Formula & Space group & System & Theory & Result \\
\hline
AgInSiSe4 & I-4 & - & r2SCAN & unit cell dimension a 5.811 Å; unit-cell parameter c 10.80 Å \\
Co3NiAl3 & R3m & - & PBEsol & unit cell dimension a 2.638 Å; unit-cell parameter c 41.79 Å; crystal density 6.258 g/cc; mean NN distance 2.439 Å; min. internuclear distance 2.427 Å \\
tetragonal Sr$_{3}$SiO$_{5}$ & P4/ncc, No. 130 & point defect Ga$_{\mathrm{Si}}$, substitution level 1/4 & r2SCAN & unit cell dimension a 6.912 Å; unit-cell parameter c 10.95 Å; avg. dopant–NN distance (4 neighbors) 1.832 Å; relative change in volume per atom 0.163 % \\
LiBr & P42/mnm & - & r2SCAN & unit cell dimension a 7.003 Å \\
monoclinic InBiTe$_{2}$ & Cm, No. 8 & - & PBEsol & unit cell dimension a 7.574 Å; b lattice parameter 4.382 Å; unit-cell parameter c 8.374 Å; crystal density 7.259 g/cc; mean NN distance 3.169 Å; average distance from Te to its 6 nearest neighbors 3.222 Å \\
HfRuPtSi2 & I-4m2 & Cu substituting for Pt, 1 in 5 & r2SCAN & unit cell dimension a 3.915 Å; unit-cell parameter c 9.934 Å; avg. dopant–NN distance (4 neighbors) 2.344 Å; relative change in volume per atom -1.028 % \\
1T-PtS$_{2}$ & - & point defect Ga$_{\mathrm{Pt}}$, substitution level 1/9 & r²SCAN+rVV10 & unit cell dimension a 3.550 Å; unit-cell parameter c 5.115 Å; avg. dopant–NN distance (6 neighbors) 2.434 Å; relative change in volume per atom -1.716 % \\
monoclinic VNi$_{2}$Te$_{3}$ & P2$_{1}$/m, No. 11 & - & rVV10 & unit cell dimension a 7.512 Å; b lattice parameter 3.713 Å; unit-cell parameter c 10.13 Å \\
orthorhombic ordered W$_{0.2}$Mo$_{0.8}$Ge$_{2}$ & Fmmm, No. 69 & point defect Si$_{\mathrm{Ge}}$ (next to 5 Ge, 2 Mo and 3 W), substitution level 1/30 & r2SCAN & unit cell dimension a 4.690 Å; b lattice parameter 8.174 Å; unit-cell parameter c 23.45 Å; avg. dopant–NN distance (10 neighbors) 2.696 Å; relative change in volume per atom -0.375 % \\
cubic TiS2 & Fd-3m & Er substituting for Ti, 1 in 16 & PBEsol & unit cell dimension a 9.709 Å; avg. dopant–NN distance (6 neighbors) 2.633 Å; relative change in volume per atom 2.809 % \\
Sr5Au4Ge & P4/mmm & - & r2SCAN & unit cell dimension a 3.791 Å; unit-cell parameter c 19.34 Å \\
cubic MnAl & Pm$\bar{3}$m, No. 221 & point defect Mo$_{\mathrm{Mn}}$, substitution level 1/16 & r2SCAN & unit cell dimension a 3.041 Å; avg. dopant–NN distance (8 neighbors) 2.652 Å; relative change in volume per atom 0.983 % \\
monoclinic MgCd$_{4}$Zn$_{3}$S$_{8}$ & Cm, No. 8 & - & HSE06 & unit cell dimension a 27.23 Å; b lattice parameter 4.013 Å; unit-cell parameter c 6.960 Å \\
monoclinic Ga$_{8}$P$_{2}$As$_{5}$Sb & Pm, No. 6 & - & r2SCAN & unit cell dimension a 6.928 Å; b lattice parameter 3.998 Å; unit-cell parameter c 13.18 Å \\
orthorhombic VSe & Cmcm, No. 63 & point defect Mo$_{\mathrm{V}}$, substitution level 1/16 & r2SCAN & unit cell dimension a 3.840 Å; b lattice parameter 6.359 Å; unit-cell parameter c 6.037 Å; avg. dopant–NN distance (6 neighbors) 2.647 Å; relative change in volume per atom -0.242 % \\
orthorhombic Ta$_{5}$Si$_{3}$ & Fmmm, No. 69 & point defect In$_{\mathrm{Ta}}$ (11-fold site), substitution level 1/20 & r2SCAN & unit cell dimension a 9.277 Å; b lattice parameter 9.227 Å; unit-cell parameter c 11.92 Å; avg. dopant–NN distance (11 neighbors) 2.917 Å; relative change in volume per atom 0.982 % \\
monoclinic Cu$_{4}$Zn$_{2}$Sn$_{2}$SeS$_{7}$ & Cm, No. 8 & middle dopant pair & HSE06 & unit cell dimension a 12.76 Å; b lattice parameter 15.39 Å; unit-cell parameter c 9.267 Å; closest separation of the Se atom pair 4.125 Å \\
1T-NbS$_{2}$ & - & point defect Zn$_{\mathrm{Nb}}$, 11.1% Zn-doped & r²SCAN+D3(BJ) & unit cell dimension a 3.406 Å; unit-cell parameter c 5.826 Å; avg. dopant–NN distance (6 neighbors) 2.494 Å; relative change in volume per atom 1.219 % \\
rhombohedral Ti$_{4}$Mo$_{3}$ & R$\bar{3}$m, No. 166 & - & r2SCAN & unit cell dimension a 4.445 Å; unit-cell parameter c 19.72 Å; crystal density 7.078 g/cc; mean NN distance 2.712 Å; min. internuclear distance 2.704 Å \\
cubic HfTiMoCo & F$\bar{4}$3m, No. 216 & point defect Ru$_{\mathrm{Co}}$, substitution level 1/8 & r2SCAN & unit cell dimension a 6.284 Å; avg. dopant–NN distance (8 neighbors) 2.732 Å; relative change in volume per atom 0.688 % \\
Ti2Cu3Al3 & Pmmm & - & r2SCAN & unit cell dimension a 3.840 Å; b lattice parameter 3.914 Å; unit-cell parameter c 7.509 Å \\
PtIn4 & P4/nbm & - & PBEsol & unit cell dimension a 6.323 Å; unit-cell parameter c 5.797 Å; crystal density 9.375 g/cc; mean NN distance 2.773 Å; min. internuclear distance 2.773 Å \\
tetragonal Ba$_{2}$IrAgN & P4/mmm, No. 123 & point defect P$_{\mathrm{N}}$, substitution level 1/6 & r2SCAN & unit cell dimension a 5.869 Å; unit-cell parameter c 3.864 Å; avg. dopant–NN distance (2 neighbors) 2.187 Å; relative change in volume per atom 4.711 % \\
diamond cubic Si & Fd$\bar{3}$m, No. 227 & point defect Te$_{\mathrm{Si}}$, substitution level 1/54 & r2SCAN & unit cell dimension a 5.462 Å; avg. dopant–NN distance (4 neighbors) 2.642 Å; relative change in volume per atom 0.884 % \\